Simulation summary

LDA run on intermetallic TmNi₂RuBe₂ [Cmmm, no. 65] finished: bulk modulus = 175 GPa
r2SCAN run on intermetallic Ta₂Co [I4/mcm, no. 140] finished: bulk modulus = 237 GPa
r2SCAN run on zirconium beryllium boride Zr₁₃Be₄B₂₂ [P-6, no. 174] finished: bulk modulus = 222 GPa
r2SCAN run on calcium bismuth oxide Ca₄Bi₂O₉ [R32, no. 155] finished: bulk modulus = 97 GPa
r2SCAN run on copper magnesium aluminum sulfide CuMg₂AlS₄ [Pmn2₁, no. 31] finished: bulk modulus = 70 GPa
r2SCAN run on yttrium tantalum oxide Y₃TaO₇ [C222₁, no. 20] finished: bulk modulus = 148 GPa
r2SCAN run on beryllium zinc phosphide Be₅Zn₇P₈ [P-4m2, no. 115] finished: bulk modulus = 87 GPa
r2SCAN run on intermetallic ScHfIrZn [F-43m, no. 216] finished: bulk modulus = 150 GPa
r2SCAN run on yttrium scandium oxide YScO₃ [R3c, no. 161] finished: bulk modulus = 157 GPa
r2SCAN run on tetragonal SrCuO₂ finished: bulk modulus = 124 GPa
r2SCAN run on alpha-Al₂O₃ [R-3c, no. 167] finished: bulk modulus = 256 GPa; vs expt.: bulk modulus 251 GPa (trigonal, polycrystal, 293 K)
r2SCAN run on ordered CaGe₀.₇₅Si₀.₂₅ [Pmm2, no. 25] finished: bulk modulus = 53 GPa
PBEsol run on Hf2Ti3ZnB8 [R-3m] finished: bulk modulus = 204 GPa
r2SCAN run on Zr12O13 [Amm2] finished: bulk modulus = 212 GPa
r2SCAN run on calcium tin antimonide Ca₄SnSb₃ [P3m1, no. 156] finished: bulk modulus = 37 GPa
r2SCAN run on Mg(BF₄)₂ [P4/nnc, no. 126] finished: bulk modulus = 41 GPa